First-principles data

Q: What does BEEF-vdW on rev-vdW-DF2 geometries give for an ordered monolayer of the carboxylic acid C7HF5O2 (R-COOH → RCOO* + H*, R = pentafluorophenyl, H* on a surface anion) on uncovered (110) surface of TiO2 with the rutile structure (coverage 2.61 molecules nm⁻², 1 per surface cell) (remark: not checked against measurements; sensitive to the slab's thickness)?
A: The monolayer formation energy per molecule from the uncoated substrate and the vapor (negative values favorable) is -1.63 eV.

Q: What does DD-PBE0 on HSE06 geometries give for a pair made of a substitutional Au atom and the vanadium interstitial in Si (charge +1, spin 1/2, about C2v symmetry, nucleus: Si with 4 Si at 2.36 to 2.37 Å, 7.07 Å from the atom with the most spin, mean of 2 alike) (remark: the ground state is unsure; may be spin-contaminated)?
A: The Voronoi spin population of the atom is -0.032 electrons.

Q: What does r2SCAN give for an O atom (bonded to 2 In, 1 Ga and 1 Zn; to 1 In, 1 Ga and 1 Zn without the defect; 3.72 Å from the defect) at an O vacancy (charge +2; the missing O was bonded to 1 Ga and 2 Zn; nearest metals Zn at 2.0 Å, Ga at 2.4 Å, Zn at 2.7 Å, Zn at 2.8 Å and Ga at 3.3 Å) in In-Ga-Zn oxide (amorphous, 2:1:3 metal atomic ratio) (remark: such values missed their lab check; a learned potential made the glass; includes a lasting rearrangement of the glass)?
A: The ¹⁷O quadrupole coupling C_Q (eQV_zz/h) is 3.91 MHz and the quadrupolar asymmetry is 0.59.

Q: What does r²SCAN on r²SCAN+rVV10 geometries give for a C atom (bonded to H, 2 C and Hf; one of 5 alike) of intact adsorbed HfCp(NMe2)3 on fluorinated monoclinic HfO2(001), with 7.6 bridging F per nm² (coverage 0.95 per nm²) (remark: one of several forms of this termination; the surface is metastable, as it has a lower form)?
A: The ground-state QTAIM charge of C is -0.19 e, the final-state partial charge on C from Bader analysis, including the charge of the core hole is -1.30 e, the Bader electrons gained by the adsorbate upon core-hole creation (overestimates the charge transfer) is 0.15 and the difference between the highest and lowest initial-state C 1s shifts of like atoms is 0.15 eV.

Task: estimate the PBEsol result for a stepped Rh(100) surface with a single In adatom at a close-packed step.
Answer: nearest-neighbour distance to Rh at the foot of the step 2.73 Å, Bader charge at the foot of the step 0.50 e and absolute Hirshfeld spin moment at the foot of the step 0.00 μB

Q: What does rev-vdW-DF2 give for atomic Si on the N-terminated ε-TaN(10-11) surface (1.2 × 10¹⁴ Si atoms/cm², lowest-energy position)?
A: The largest host-lattice atomic displacement u_max is 0.16 Å and the host deformation energy is 0.39 eV.

Task: estimate the PBEsol result for phosphorus interfacial diffusion at the coincidence-lattice interface of Rh(111) against O-terminated SiO2 α-quartz (0001) (13:4 heterointerface supercell, azimuthal angle 13.9°, misfit strain of -1.5% and -1.5% accommodated in SiO2) (remark: the same calculation in r2SCAN missed its lab check; an idealized interface).
Answer: activation energy for migration of the P–vacancy pair on Rh sites along [-101] 1.73 eV and activation energy for migration of the P–vacancy pair on Rh sites along [1-21] 1.73 eV

Task: estimate the PBEsol on r²SCAN geometries result for La migration by the vacancy mechanism in MoC [P-6m2] (on Mo's site, paired with a vacancy of Mo) (remark: not checked against measurements; activation energies built on it missed their lab check).
Answer: migration barrier in all three dimensions 4.73 eV and maximum saddle-point energy of the dopant-moving jumps, with the lowest dopant–vacancy pair as zero 0.70 eV

Q: What does HSE06 give for N_{O} in rutile SnO2 (remark: this charge state isn't settled)?
A: The d_min(N–O), q = +5 is 1.21 Å and the Δr(N) from the lattice site, q = +5 is 1.19 Å.

Task: estimate the HISS + transition-state theory with a kT/h prefactor result for a Si3≡Si• dangling bond near the Al2O3/Si(001) interface (0.5 Å into the Si from interface 2, the lower (001) face of Si against Al2O3, total charge 0, reaction: Si-H + H′2 → Si-H′ + HH′) (remark: one path at one site in one model; the same calculation in HSE06 missed its lab check).
Answer: order of magnitude, log10(k/s⁻¹), of the forward rate with zero-point vibrational energy correction at 125 °C -21.8, order of magnitude, log10(k/s⁻¹), of the forward rate with zero-point vibrational energy correction at 400 °C -7.4, log10(k_rev/s⁻¹) with zero-point energy correction at 125 °C -20.5 and log10(k_rev/s⁻¹) with zero-point energy correction at 400 °C -6.6

Task: estimate the r²SCAN+rVV10 result for one Ne atom on free-standing pristine hexagonal bilayer SiO2 (at the transition state for passing through).
Answer: pore dilation, mean in-plane movement of the nearest O atoms away from the guest 0.02 Å and pore dilation, mean in-plane movement of the nearest Si atoms away from the guest 0.01 Å

Q: What does RPBE on r²SCAN geometries give for Nb on Ti's site in amorphous Ru50Ti50 (mean over sites) (remark: not checked against measurements; a learned potential made the glass; only 1 site gave a value)?
A: The E_sub (vs. bulk Nb and bulk Ti) is 0.56 eV.

Q: What does HSE06 on r²SCAN geometries give for an Sn atom inserted into amorphous TiO2 (net charge +4, mean of the cells) (remark: not checked against measurements; a learned potential made the glass; a lower path may be missing)?
A: The migration barrier over 10 Å from the lowest-energy site is 3.03 eV.

Q: What does r2SCAN give for diffusion of the pair of substitutional Mg and a vacancy on Cu sites along the Σ5 (310)[001] symmetric tilt grain boundary in θ-CuAl2 (remark: not checked against measurements; the defect's lowest form includes an antisite, and might come apart)?
A: The ΔE_seg (reference: same defect in bulk CuAl2, negative = segregation favored) is -0.51 eV.

Task: estimate the HSE06 result for C on Mg's site in Mg3CdTe4 [P-43m] (an ordered alloy).
Answer: no-phonon line energy for electron trapping by the defect in charge state +1 1.67 eV, relaxation energy E_rel (electron capture, initial charge +1) 0.34 eV, average phonon energy for electron capture in charge state +1 21 meV, lower limit of the Huang-Rhys parameter for electron capture at q = +1 16.4, classical activation energy for non-radiative electron capture by a centre of charge +1 1.30 eV and luminescence band maximum for radiative capture of an electron by the defect with charge +1 1.33 eV

Q: What does binary-encounter-Bethe (BEB) theory on Hartree-Fock orbitals with an ωB97M-V threshold give for gaseous TaF2Cl3 (name: trichlorodifluorotantalum) (remark: not checked against measurements)?
A: The ⟨σ_ion v⟩ for Maxwellian electrons at kT_e = 2 eV is 1e-16 m³/s.

Task: estimate the r²SCAN+rVV10 result for an intralayer B interstitial in free-standing monolayer InSe (remark: such values missed their lab check).
Answer: (+/2+) thermodynamic transition level above the valence band edge -0.62 eV, (+/2+) thermodynamic transition level below the conduction band edge 2.70 eV and absolute (+2/+1) transition level (vacuum level = 0) -6.89 eV

Task: estimate the RPBE on rescaled rev-vdW-DF2 geometries result for the Ti5Si3(0001) slab with one Mg atom substituted at the Si site 5.1 Å below its Si/Ti-terminated surface (remark: the same calculation in rev-vdW-DF2 missed its lab check on pure metals; run without spin, though it may be magnetic).
Answer: formation energy of substitutional Mg on the Si site (referenced to the elemental solids) 3.33 eV

Q: What does PBEsol ΔSCF on r²SCAN+rVV10 geometries give for an F atom (bonded to Si of the surface; F-surface Si 1.61 Å) of reacted ClF3 (split into Cl (on Ge) and 3 × F (on Si)) on (100)-oriented Si0.5Ge0.5 with a bare surface (tilted dimers, p(2×2) superstructure) (surface concentration Γ = 0.82 nm⁻²) (remark: one random arrangement of the alloy; other products may be lower)?
A: The F 1s binding energy (referenced to the vacuum level of the adsorbate-free surface, calibrated to one measured line) is 689.83 eV.

Q: What does LC-ωPBE-D3(BJ)/SMD//B3LYP-D4 give for the breaking of the Si-N bond in a cluster model of SiCN, SiF3-NHSi(CH3)3, on reaction with HF2⁻ in the aqueous phase (explicit solvation by 3 further H2O, 1 mol dm⁻³ etchant, by an associative mechanism) (remark: this method missed its lab check; in ωB97M-V/SMD it lies below a neighboring minimum, so is no barrier from that side)?
A: The Gibbs free energy of the first transition state (Si-F bond formation and H transfer) relative to the separated reactants at 25 °C is 35.9 kJ mol⁻¹.

Q: What does r²SCAN+rVV10 give for the reaction Zr(OH)* + 3 F* → ZrF3(OH)(g) at the added Zr atom (originally bonded to 6 F) on β-ZrF4(100) with one extra ZrF4 unit (surface area of 1.54 nm² per cell) (remark: not checked against measurements)?
A: The E_des(etch product) is 2.34 eV.

Task: estimate the r²SCAN+rVV10 result for a 6-atom Zn cluster on the bare GaAs(110) surface (energetically best arrangement flat on the substrate) (remark: the flat form isn't level).
Answer: shortest intracluster Zn–Zn distance 2.43 Å, shortest distance to a surface Ga atom 2.45 Å, sum of the Bader charges of the cluster atoms 1.08 e, m_s of the cluster (Hirshfeld, net) 0.0 μB and E_adh, frozen free-cluster reference (positive = bound) 5.46 eV

Q: What does harmonic transition-state theory on RPBE//rev-vdW-DF2 give for the reaction Ru(C6H6)(chd)* + O* → Ru(chd)* + cyclo[CH(O)CHCHCHCHCH]* on Ru(10-11) (chd: 1,3-cyclohexadiene) (remark: only an estimate, as no saddle converged)?
A: The log10 of the forward rate constant in site⁻¹ s⁻¹ at 200 °C and unit coverages is 1.7, the log10 of the forward rate constant in site⁻¹ s⁻¹ at 300 °C and unit coverages is 3.6 and the log10 of the forward rate constant in site⁻¹ s⁻¹ at 400 °C and unit coverages is 5.0.

Task: estimate the HSE06 ΔSCF on r²SCAN geometries result for a Zn_{Al}-V_{N} pair in AlN (charge -2, atom: Al with 3 N at 1.90 to 1.94 Å and 1 Zn at 2.62 Å, 1.9 Å from the defect) (remark: such values missed their lab check, which had only other elements).
Answer: E_B(Al 2p) − E_B(Al 2p, perfect crystal) -1.80 eV